Simulation summary

Crystal  Symmetry  Functional  Result
Ca2Fe2O5  Pnma  r²SCAN+U shifted to the HSE06 gap  direct optical absorption onset E_onset at 1 μm⁻¹ 3.58 eV; calculated absorption onset relative to the band gap 0.32 eV; direct optical absorption onset E_onset at 10 μm⁻¹ 4.40 eV; direct optical absorption coefficient α at λ = 589 nm 0.00 per μm; η_max of an ideal 0.5 μm thick solar cell (direct transitions only) 1.1 %
orthorhombic TiIn2O3  #62  r²SCAN+U  shortest Ti–O distance 1.78 angstrom; shortest In–O distance 2.23 angstrom
tetragonal Pd3TiCa2Sb4  #115  DFT (r2SCAN)  occupation n_5p per Sb atom 3.8; occupied Sb 5p band centre relative to EF -3.47 eV
monoclinic UCa2Rb2S6  #12  hybrid DFT (HSE06)  calculated min. direct gap 2.50 eV; calculated electronic band gap Eg with SOC included 2.30 eV; calculated direct band gap with SOC 2.32 eV
orthorhombic WNb3Ta2  #65  DFT (r2SCAN)  volume-normalized absorption cross section of a small nanosphere in water (400–700 nm) 13 μm²/μm³; volume-normalized absorption cross section of a small nanosphere in water (700–1350 nm) 5.3 μm²/μm³
NbAs  Pnma  DFT (r2SCAN)  elastic tensor component C11 218 GPa; elastic tensor component C12 83.7 GPa; elastic tensor component C13 143 GPa; elastic tensor component C22 187 GPa; elastic tensor component C23 117 GPa; elastic tensor component C33 243 GPa
orthorhombic ordered Mg0.5Zn2.5Ga  #71  DFT (r2SCAN)  mean Mg Bader volume 8.1 Å³; mean Zn Bader volume 16.6 Å³; mean Ga Bader volume 21.3 Å³
monoclinic Ti5HfN6  #12  DFT (r2SCAN)  mean Hf Bader volume 10.1 Å³; mean Ti Bader volume 7.9 Å³; mean N Bader volume 11.5 Å³